Relaxed structures from a DFT study of Si2H6 adsorbed on Mo(321) precovered with 10.8 F per nm²

They can include metastable forms and reference structures, such as a clean host or a free molecule. Learned potentials proposed many of the starting structures, and made any amorphous part.

A slab (F12H6Mo66Si2), relaxed in rev-vdW-DF2 with the first 30 atoms held:
86
Lattice="9.9571 0 0 -1.9914 11.1768 0 0 0 27.5" pbc="T T F"
Mo 0 0 6
Mo 7.966 1.863 6
Mo 5.974 3.726 6
Mo 3.983 5.588 6
Mo 1.991 7.451 6
Mo 0 9.314 6
Mo 2.987 0.532 6.841
Mo 0.996 2.395 6.841
Mo 8.961 4.258 6.841
Mo 6.97 6.121 6.841
Mo 4.978 7.983 6.841
Mo 2.987 9.846 6.841
Mo 5.974 1.065 7.683
Mo 3.983 2.927 7.683
Mo 1.991 4.79 7.683
Mo 0 6.653 7.683
Mo 7.966 8.516 7.683
Mo 5.974 10.379 7.683
Mo 8.961 1.597 8.525
Mo 6.97 3.46 8.525
Mo 4.978 5.322 8.525
Mo 2.987 7.185 8.525
Mo 0.996 9.048 8.525
Mo -0.996 10.911 8.525
Mo 3.983 0.266 9.366
Mo 1.991 2.129 9.366
Mo 0 3.992 9.366
Mo 7.966 5.854 9.366
Mo 5.974 7.717 9.366
Mo 3.983 9.58 9.366
Mo 6.993 0.812 10.212
Mo 5.002 2.676 10.214
Mo 3.011 4.539 10.212
Mo 1.02 6.402 10.212
Mo -0.972 8.264 10.207
Mo 6.994 10.127 10.21
Mo 0.048 1.305 11.092
Mo 8.012 3.167 11.093
Mo 6.02 5.03 11.095
Mo 4.03 6.893 11.098
Mo 2.041 8.755 11.096
Mo 0.049 10.618 11.093
Mo 3.004 1.879 11.849
Mo 1.012 3.74 11.848
Mo -0.981 5.601 11.846
Mo 6.986 7.465 11.848
Mo 4.996 0.015 11.854
Mo 4.993 9.329 11.854
Mo 7.936 0.406 12.738
Mo 5.946 2.264 12.744
Mo 3.952 4.127 12.745
Mo 1.96 5.987 12.742
Mo -0.034 7.851 12.738
Mo 7.935 9.718 12.735
Mo 1.022 1.167 13.523
Mo 8.985 3.028 13.522
Mo 6.996 4.891 13.525
Mo 5.013 6.755 13.527
Mo 3.026 8.621 13.532
Mo 1.019 10.481 13.522
Mo 3.979 1.52 14.374
Mo 1.985 3.377 14.373
Mo -0.004 5.24 14.37
Mo 7.971 7.109 14.37
Mo 5.995 8.983 14.367
Mo 3.979 10.832 14.379
F 9.045 1.247 14.649
F 5.056 4.962 14.645
F 1.008 8.671 14.61
F 7.054 3.113 14.658
F 3.054 6.826 14.651
F -0.915 10.564 14.652
F 5.2 0.846 15.9
F 3.186 2.671 15.907
F 1.182 4.519 15.908
F -0.781 6.401 15.902
F 7.234 8.309 15.887
F 5.29 10.208 15.877
H 2.871 9.21 16.166
H 5.213 6.828 16.802
H 3.24 5.522 17.352
Si 2.769 8.685 17.582
Si 4.045 6.716 17.731
H 1.321 8.449 17.858
H 3.29 9.76 18.474
H 4.565 6.549 19.12

A slab (F12H6Mo66Si2), relaxed in rev-vdW-DF2 with the first 30 atoms held:
86
Lattice="9.9571 0 0 -1.9914 11.1768 0 0 0 27.5" pbc="T T F"
Mo 0 0 6
Mo 7.966 1.863 6
Mo 5.974 3.726 6
Mo 3.983 5.588 6
Mo 1.991 7.451 6
Mo 0 9.314 6
Mo 2.987 0.532 6.841
Mo 0.996 2.395 6.841
Mo 8.961 4.258 6.841
Mo 6.97 6.121 6.841
Mo 4.978 7.983 6.841
Mo 2.987 9.846 6.841
Mo 5.974 1.065 7.683
Mo 3.983 2.927 7.683
Mo 1.991 4.79 7.683
Mo 0 6.653 7.683
Mo 7.966 8.516 7.683
Mo 5.974 10.379 7.683
Mo 8.961 1.597 8.525
Mo 6.97 3.46 8.525
Mo 4.978 5.322 8.525
Mo 2.987 7.185 8.525
Mo 0.996 9.048 8.525
Mo -0.996 10.911 8.525
Mo 3.983 0.266 9.366
Mo 1.991 2.129 9.366
Mo 0 3.992 9.366
Mo 7.966 5.854 9.366
Mo 5.974 7.717 9.366
Mo 3.983 9.58 9.366
Mo 6.982 0.813 10.188
Mo 5.003 2.674 10.216
Mo 3.013 4.527 10.218
Mo 1.014 6.401 10.201
Mo -0.97 8.26 10.207
Mo 6.989 10.126 10.191
Mo 0.04 1.316 11.086
Mo 8.005 3.171 11.078
Mo 6.024 5.041 11.097
Mo 4.032 6.898 11.09
Mo 2.028 8.772 11.099
Mo 0.045 10.624 11.084
Mo 1.017 3.742 11.842
Mo 6.998 7.479 11.85
Mo 4.999 9.316 11.833
Mo 4.989 0.021 11.901
Mo 3.005 1.849 11.894
Mo -0.975 5.583 11.857
Mo 7.977 0.405 12.701
Mo 5.98 2.291 12.732
Mo 1.964 6.003 12.725
Mo -0.007 7.859 12.743
Mo 7.985 9.752 12.705
Mo 3.975 4.138 12.752
Mo 0.969 1.171 13.512
Mo 7.014 4.895 13.527
Mo 5.021 6.738 13.537
Mo 2.99 8.594 13.506
Mo 9.006 2.985 13.557
Mo 1.059 10.474 13.685
Mo 2.017 3.428 14.346
Mo 4.02 10.886 14.328
Mo 3.94 1.559 14.378
Mo 0.002 5.286 14.364
Mo 7.973 7.147 14.357
Mo 5.932 8.972 14.358
F 7.105 3.121 14.641
F 3.065 6.792 14.613
F -1.041 10.499 14.554
H 5.894 11.1 14.598
F 5.091 4.976 14.672
F 1.053 8.599 14.662
F -0.237 1.82 15.174
F 3.159 0.002 15.648
F 5.535 1.221 15.693
F 3.227 2.809 15.881
F 1.21 4.581 15.872
F -0.756 6.452 15.886
F 7.297 8.369 15.859
H 3.256 10.097 16.059
Si 4.509 9.281 16.498
H 4.238 6.158 17.188
H 2.075 7.3 17.171
H 5.167 10.133 17.543
Si 3.512 7.409 17.553
H 3.63 7.635 19.023

A slab (F12H6Mo66Si2), relaxed in rev-vdW-DF2 with the first 30 atoms held:
86
Lattice="9.9571 0 0 -1.9914 11.1768 0 0 0 27.5" pbc="T T F"
Mo 0 0 6
Mo 7.966 1.863 6
Mo 5.974 3.726 6
Mo 3.983 5.588 6
Mo 1.991 7.451 6
Mo 0 9.314 6
Mo 2.987 0.532 6.841
Mo 0.996 2.395 6.841
Mo 8.961 4.258 6.841
Mo 6.97 6.121 6.841
Mo 4.978 7.983 6.841
Mo 2.987 9.846 6.841
Mo 5.974 1.065 7.683
Mo 3.983 2.927 7.683
Mo 1.991 4.79 7.683
Mo 0 6.653 7.683
Mo 7.966 8.516 7.683
Mo 5.974 10.379 7.683
Mo 8.961 1.597 8.525
Mo 6.97 3.46 8.525
Mo 4.978 5.322 8.525
Mo 2.987 7.185 8.525
Mo 0.996 9.048 8.525
Mo -0.996 10.911 8.525
Mo 3.983 0.266 9.366
Mo 1.991 2.129 9.366
Mo 0 3.992 9.366
Mo 7.966 5.854 9.366
Mo 5.974 7.717 9.366
Mo 3.983 9.58 9.366
Mo 6.993 0.814 10.212
Mo 5.002 2.675 10.209
Mo 3.012 4.538 10.208
Mo 1.019 6.401 10.212
Mo -0.972 8.264 10.213
Mo 6.993 10.127 10.212
Mo 0.046 1.304 11.096
Mo 8.014 3.167 11.097
Mo 6.024 5.03 11.093
Mo 4.031 6.893 11.093
Mo 2.039 8.756 11.093
Mo 0.046 10.618 11.094
Mo 4.994 0.014 11.847
Mo 3.002 1.876 11.846
Mo 4.996 9.329 11.848
Mo 1.009 3.74 11.854
Mo -0.978 5.604 11.855
Mo 6.988 7.467 11.85
Mo 7.935 0.402 12.743
Mo 5.94 2.263 12.74
Mo 3.95 4.127 12.74
Mo 1.964 5.996 12.734
Mo -0.029 7.852 12.744
Mo 7.935 9.715 12.743
Mo 1.023 1.162 13.523
Mo 9.002 3.033 13.532
Mo 6.994 4.892 13.52
Mo 5.006 6.756 13.522
Mo 3.014 8.618 13.524
Mo 1.021 10.48 13.525
Mo 3.976 1.51 14.372
Mo 2.012 3.394 14.364
Mo -0.001 5.247 14.376
Mo 7.961 7.107 14.377
Mo 5.973 8.97 14.373
Mo 3.981 10.831 14.371
F 9.038 1.23 14.641
F 6.976 3.088 14.624
F 5.041 4.967 14.637
F 3.074 6.837 14.649
F 1.081 8.7 14.656
F -0.913 10.562 14.659
F 5.194 0.817 15.902
F 3.173 2.646 15.91
F 1.344 4.657 15.856
F -0.768 6.431 15.904
F 7.18 8.274 15.904
F 5.186 10.129 15.904
H 8.97 3.575 16.102
H 6.451 5.719 17.021
H 5.3 3.591 17.275
Si 8.472 3.326 17.514
H 8.348 1.846 17.666
Si 6.419 4.432 17.784
H -0.43 3.847 18.43
H 6.197 4.742 19.227

A slab (F12H6Mo66Si2), relaxed in rev-vdW-DF2 with the first 30 atoms held:
86
Lattice="9.9571 0 0 -1.9914 11.1768 0 0 0 27.5" pbc="T T F"
Mo 0 0 6
Mo 7.966 1.863 6
Mo 5.974 3.726 6
Mo 3.983 5.588 6
Mo 1.991 7.451 6
Mo 0 9.314 6
Mo 2.987 0.532 6.841
Mo 0.996 2.395 6.841
Mo 8.961 4.258 6.841
Mo 6.97 6.121 6.841
Mo 4.978 7.983 6.841
Mo 2.987 9.846 6.841
Mo 5.974 1.065 7.683
Mo 3.983 2.927 7.683
Mo 1.991 4.79 7.683
Mo 0 6.653 7.683
Mo 7.966 8.516 7.683
Mo 5.974 10.379 7.683
Mo 8.961 1.597 8.525
Mo 6.97 3.46 8.525
Mo 4.978 5.322 8.525
Mo 2.987 7.185 8.525
Mo 0.996 9.048 8.525
Mo -0.996 10.911 8.525
Mo 3.983 0.266 9.366
Mo 1.991 2.129 9.366
Mo 0 3.992 9.366
Mo 7.966 5.854 9.366
Mo 5.974 7.717 9.366
Mo 3.983 9.58 9.366
Mo 6.985 0.821 10.196
Mo 4.998 2.675 10.203
Mo 3.009 4.534 10.201
Mo 1.016 6.392 10.207
Mo -0.973 8.256 10.207
Mo 6.994 10.13 10.196
Mo 0.032 1.321 11.112
Mo 8.01 3.163 11.099
Mo 6.029 5.039 11.102
Mo 4.034 6.891 11.086
Mo 2.039 8.761 11.074
Mo 0.049 10.627 11.093
Mo 3.005 1.87 11.845
Mo 5.009 9.313 11.831
Mo 5.002 0.02 11.858
Mo 0.995 3.734 11.877
Mo -0.971 5.573 11.89
Mo 7.001 7.484 11.852
Mo 7.96 0.404 12.718
Mo 5.956 2.28 12.725
Mo 3.959 4.133 12.729
Mo 1.982 6.019 12.712
Mo -0.004 7.861 12.724
Mo 7.979 9.752 12.719
Mo 1.011 1.145 13.539
Mo 6.971 4.896 13.523
Mo 5.008 6.735 13.53
Mo 2.992 8.614 13.506
Mo 1.024 10.478 13.529
Mo 9.068 2.996 13.765
Mo 2.061 3.444 14.335
Mo 3.994 10.844 14.313
Mo 3.995 1.53 14.366
Mo -0.038 5.301 14.356
Mo 7.944 7.187 14.358
Mo 5.897 8.991 14.365
F 6.949 3.049 14.558
F 3.061 6.818 14.596
F 1.072 8.68 14.632
F -0.902 10.497 14.616
H 5.851 11.06 14.62
F 5.037 4.957 14.656
F 9.61 1.484 15.111
F 9.049 3.886 15.664
F 1.514 4.825 15.736
F 5.301 0.922 15.843
F -0.699 6.622 15.828
F 7.297 8.475 15.837
F 3.249 2.721 15.88
Si 4.42 9.251 16.604
H 2.93 9.495 16.661
H 5.875 6.368 16.915
H 3.464 6.245 17.221
Si 4.681 7.061 17.485
H 5.054 10.207 17.569
H 4.883 7.226 18.956

A slab (F12H6Mo66Si2), relaxed in rev-vdW-DF2 with the first 30 atoms held:
86
Lattice="9.9571 0 0 -1.9914 11.1768 0 0 0 27.5" pbc="T T F"
Mo 0 0 6
Mo 7.966 1.863 6
Mo 5.974 3.726 6
Mo 3.983 5.588 6
Mo 1.991 7.451 6
Mo 0 9.314 6
Mo 2.987 0.532 6.841
Mo 0.996 2.395 6.841
Mo 8.961 4.258 6.841
Mo 6.97 6.121 6.841
Mo 4.978 7.983 6.841
Mo 2.987 9.846 6.841
Mo 5.974 1.065 7.683
Mo 3.983 2.927 7.683
Mo 1.991 4.79 7.683
Mo 0 6.653 7.683
Mo 7.966 8.516 7.683
Mo 5.974 10.379 7.683
Mo 8.961 1.597 8.525
Mo 6.97 3.46 8.525
Mo 4.978 5.322 8.525
Mo 2.987 7.185 8.525
Mo 0.996 9.048 8.525
Mo -0.996 10.911 8.525
Mo 3.983 0.266 9.366
Mo 1.991 2.129 9.366
Mo 0 3.992 9.366
Mo 7.966 5.854 9.366
Mo 5.974 7.717 9.366
Mo 3.983 9.58 9.366
Mo 6.994 0.813 10.213
Mo 5.003 2.676 10.212
Mo 3.011 4.539 10.212
Mo 1.02 6.401 10.207
Mo -0.972 8.264 10.21
Mo 6.993 10.126 10.212
Mo 0.046 1.304 11.093
Mo 8.011 3.167 11.095
Mo 6.021 5.03 11.098
Mo 4.032 6.893 11.096
Mo 2.041 8.755 11.093
Mo 0.048 10.619 11.092
Mo 4.996 0.016 11.849
Mo 3.004 1.877 11.848
Mo 1.01 3.739 11.846
Mo -0.98 5.602 11.848
Mo 6.984 7.466 11.854
Mo 4.996 9.329 11.854
Mo 7.937 0.401 12.744
Mo 5.943 2.264 12.745
Mo 3.951 4.125 12.742
Mo 1.957 5.989 12.738
Mo -0.031 7.855 12.735
Mo 7.936 9.72 12.738
Mo 1.02 1.165 13.522
Mo 8.988 3.029 13.525
Mo 7.004 4.892 13.527
Mo 5.017 6.759 13.532
Mo 3.011 8.618 13.522
Mo 1.022 10.481 13.523
Mo 3.977 1.514 14.373
Mo 1.987 3.377 14.37
Mo 0.006 5.246 14.37
Mo 7.987 7.12 14.367
Mo 5.971 8.97 14.379
Mo 3.979 10.834 14.374
F 7.047 3.099 14.645
F 2.999 6.808 14.609
F -0.912 10.561 14.649
F 9.045 1.25 14.658
F 5.045 4.963 14.652
F 1.076 8.701 14.652
F 5.178 0.809 15.907
F 3.173 2.656 15.908
F 1.211 4.538 15.902
F -0.733 6.446 15.888
F 7.283 8.347 15.876
F 5.202 10.162 15.9
H 4.864 7.358 16.156
H 7.195 4.971 16.803
H 5.216 3.676 17.36
Si 4.759 6.842 17.576
Si 6.026 4.869 17.734
H 3.31 6.615 17.853
H 5.285 7.92 18.461
H 6.546 4.706 19.123

A slab (F12H6Mo66Si2), relaxed in rev-vdW-DF2 with the first 30 atoms held:
86
Lattice="9.9571 0 0 -1.9914 11.1768 0 0 0 27.5" pbc="T T F"
Mo 0 0 6
Mo 7.966 1.863 6
Mo 5.974 3.726 6
Mo 3.983 5.588 6
Mo 1.991 7.451 6
Mo 0 9.314 6
Mo 2.987 0.532 6.841
Mo 0.996 2.395 6.841
Mo 8.961 4.258 6.841
Mo 6.97 6.121 6.841
Mo 4.978 7.983 6.841
Mo 2.987 9.846 6.841
Mo 5.974 1.065 7.683
Mo 3.983 2.927 7.683
Mo 1.991 4.79 7.683
Mo 0 6.653 7.683
Mo 7.966 8.516 7.683
Mo 5.974 10.379 7.683
Mo 8.961 1.597 8.525
Mo 6.97 3.46 8.525
Mo 4.978 5.322 8.525
Mo 2.987 7.185 8.525
Mo 0.996 9.048 8.525
Mo -0.996 10.911 8.525
Mo 3.983 0.266 9.366
Mo 1.991 2.129 9.366
Mo 0 3.992 9.366
Mo 7.966 5.854 9.366
Mo 5.974 7.717 9.366
Mo 3.983 9.58 9.366
Mo 6.992 0.806 10.193
Mo 4.99 2.653 10.196
Mo 3.004 4.529 10.191
Mo 1 6.388 10.209
Mo -0.99 8.269 10.215
Mo 6.986 10.118 10.235
Mo 5.995 5.057 11.017
Mo 0.046 1.315 11.112
Mo 8.016 3.183 11.072
Mo 4.025 6.915 11.092
Mo 2.032 8.78 11.054
Mo 0.042 10.625 11.08
Mo 2.992 1.881 11.903
Mo 1 3.702 11.919
Mo -0.993 5.621 11.869
Mo 6.994 7.415 11.896
Mo 5.02 9.308 11.884
Mo 3.008 11.15 11.866
Mo 1.926 6.049 12.635
Mo 7.926 0.518 12.738
Mo 5.956 2.379 12.719
Mo 4.006 4.222 12.684
Mo -0.033 7.944 12.759
Mo 8.001 9.797 12.801
Mo 1.012 1.053 13.531
Mo 7.037 4.813 13.507
Mo 1.119 10.466 13.484
Mo 8.921 3.01 13.565
Mo 4.883 6.696 13.592
Mo 2.994 8.565 13.561
Mo 5.961 9.011 14.241
Mo 4.094 1.619 14.338
H 5.856 3.441 14.259
Mo 0.068 5.397 14.329
Mo 4.004 10.947 14.335
Mo 2.122 3.676 14.414
Mo 7.81 7.135 14.447
F 8.16 1.433 14.73
F 3.812 4.959 14.718
F 1.102 8.697 14.658
F -1.884 10.691 14.739
F 0.579 2.373 15.142
F 2.471 0.302 15.213
F 3.715 7.483 15.222
F -0.519 6.743 15.77
F 5.184 10.062 15.831
F 5.26 0.839 15.912
F 3.32 2.76 15.873
F 1.294 4.841 15.907
H 7.332 8.329 15.894
Si 6.828 5.034 16.064
H 5.49 4.669 16.632
H 7.886 4.364 16.896
Si 6.891 7.232 17.013
H 5.556 7.761 17.401
H 7.926 7.481 18.053

A slab (F12H6Mo66Si2), relaxed in rev-vdW-DF2 with the first 30 atoms held:
86
Lattice="9.9571 0 0 -1.9914 11.1768 0 0 0 27.5" pbc="T T F"
Mo 0 0 6
Mo 7.966 1.863 6
Mo 5.974 3.726 6
Mo 3.983 5.588 6
Mo 1.991 7.451 6
Mo 0 9.314 6
Mo 2.987 0.532 6.841
Mo 0.996 2.395 6.841
Mo 8.961 4.258 6.841
Mo 6.97 6.121 6.841
Mo 4.978 7.983 6.841
Mo 2.987 9.846 6.841
Mo 5.974 1.065 7.683
Mo 3.983 2.927 7.683
Mo 1.991 4.79 7.683
Mo 0 6.653 7.683
Mo 7.966 8.516 7.683
Mo 5.974 10.379 7.683
Mo 8.961 1.597 8.525
Mo 6.97 3.46 8.525
Mo 4.978 5.322 8.525
Mo 2.987 7.185 8.525
Mo 0.996 9.048 8.525
Mo -0.996 10.911 8.525
Mo 3.983 0.266 9.366
Mo 1.991 2.129 9.366
Mo 0 3.992 9.366
Mo 7.966 5.854 9.366
Mo 5.974 7.717 9.366
Mo 3.983 9.58 9.366
Mo 6.979 0.812 10.195
Mo 4.982 2.676 10.216
Mo 2.995 4.54 10.206
Mo 1.002 6.392 10.239
Mo -0.984 8.248 10.219
Mo 6.976 10.115 10.21
Mo 4.012 6.921 11.043
Mo 2.02 8.778 11.031
Mo 0.036 10.625 11.031
Mo 0.046 1.313 11.097
Mo 7.997 3.193 11.098
Mo 6.004 5.057 11.082
Mo 5.014 0.008 11.844
Mo 5.026 9.315 11.846
Mo 2.987 1.901 11.879
Mo 1.004 3.707 11.926
Mo 8.96 5.566 11.916
Mo 7.015 7.446 11.878
Mo 7.921 0.497 12.731
Mo 5.934 2.35 12.737
Mo 3.954 4.249 12.74
Mo 1.963 6.09 12.757
Mo 0.021 7.955 12.834
Mo 7.987 9.818 12.763
Mo 1.041 1.06 13.489
Mo 8.928 2.936 13.545
Mo 5.056 6.714 13.509
Mo 3.071 8.576 13.523
Mo 1.116 10.535 13.458
Mo 6.897 4.838 13.597
Mo 6.002 9.086 14.336
Mo 4.006 10.911 14.35
Mo 3.974 1.533 14.38
Mo 0.059 5.316 14.354
Mo 7.888 7.145 14.353
Mo 2.024 3.528 14.458
H -0.412 8.419 14.527
F 8.132 1.355 14.687
F 6.027 3.242 14.701
F -1.733 10.679 14.731
F 3.731 4.512 14.864
F 0.49 2.236 15.147
Si 1.225 8.596 15.13
F 8.305 4.051 15.215
H 0.811 10.213 15.284
H 5.043 6.431 15.372
Si 3.695 7.348 15.705
F 5.168 0.786 15.903
F -0.854 6.414 15.873
F 7.128 8.263 15.895
F 5.263 10.253 15.856
F 2.996 2.374 15.956
F 1.162 4.622 15.986
H 2.833 6.345 16.39
H 0.855 8.197 16.516
H 4.302 8.187 16.783

A slab (F12H6Mo66Si2), relaxed in rev-vdW-DF2 with the first 30 atoms held:
86
Lattice="9.9571 0 0 -1.9914 11.1768 0 0 0 25" pbc="T T F"
Mo 0 0 6
Mo 7.966 1.863 6
Mo 5.974 3.726 6
Mo 3.983 5.588 6
Mo 1.991 7.451 6
Mo 0 9.314 6
Mo 2.987 0.532 6.841
Mo 0.996 2.395 6.841
Mo 8.961 4.258 6.841
Mo 6.97 6.121 6.841
Mo 4.978 7.983 6.841
Mo 2.987 9.846 6.841
Mo 5.974 1.065 7.683
Mo 3.983 2.927 7.683
Mo 1.991 4.79 7.683
Mo 0 6.653 7.683
Mo 7.966 8.516 7.683
Mo 5.974 10.379 7.683
Mo 8.961 1.597 8.525
Mo 6.97 3.46 8.525
Mo 4.978 5.322 8.525
Mo 2.987 7.185 8.525
Mo 0.996 9.048 8.525
Mo -0.996 10.911 8.525
Mo 3.983 0.266 9.366
Mo 1.991 2.129 9.366
Mo 0 3.992 9.366
Mo 7.966 5.854 9.366
Mo 5.974 7.717 9.366
Mo 3.983 9.58 9.366
Mo 6.984 0.803 10.203
Mo 4.993 2.677 10.217
Mo 3.005 4.551 10.223
Mo 1.015 6.405 10.214
Mo -0.973 8.262 10.192
Mo 6.993 10.119 10.196
Mo 0.053 1.316 11.072
Mo 8.007 3.172 11.089
Mo 6.013 5.04 11.106
Mo 4.008 6.89 11.073
Mo 2.031 8.761 11.081
Mo 0.058 10.621 11.101
Mo 4.984 0.006 11.866
Mo 3.009 1.876 11.853
Mo 1.02 3.757 11.854
Mo -0.961 5.596 11.856
Mo 6.983 7.438 11.857
Mo 5.008 9.314 11.856
Mo 7.941 0.428 12.696
Mo 5.93 2.266 12.737
Mo 0.001 7.878 12.734
Mo 7.936 9.736 12.69
Mo 3.951 4.154 12.776
Mo 2.022 6.045 12.813
Mo 1.027 1.159 13.517
Mo 8.932 3.014 13.493
Mo 7.007 4.828 13.531
Mo 3.141 8.632 13.5
Mo 5.088 6.754 13.607
Mo 0.987 10.431 13.567
Mo -0.051 5.285 14.325
Mo 8.017 7.134 14.346
Mo 6.043 9.082 14.329
Mo 3.952 1.522 14.38
Mo 1.9 3.29 14.371
Mo 4.002 10.919 14.362
F 9.05 1.239 14.612
F 5.064 4.849 14.611
F -1 10.583 14.625
F 7.041 3.057 14.676
F 0.569 8.683 14.667
F 1.74 6.154 14.932
H 5.476 7.137 15.372
H 2.729 8.443 15.381
F 7.424 8.493 15.794
F 5.392 10.408 15.812
F 5.187 0.842 15.907
F 3.155 2.666 15.911
F 0.75 4.026 15.896
F -0.853 6.358 15.917
Si 3.896 7.488 15.912
H 3.416 6.173 16.416
Si 4.485 8.662 17.889
H 5.946 8.893 18.043
H 3.715 9.935 17.96
H 4.014 7.747 18.973
